Computed values

According to DFT-HSE06, a slab model of the (001) surface of Ag₄SnSe₅ (about 8 Å thick, with Zr for the outermost Sn) has an E_vac − EF of 5.58 eV.
According to DFT-PBEsol, a (100)-oriented surface of Fe₅Rh [C2/m, #12] (12.9 Å film) has an E_vac − EF of 4.03 eV.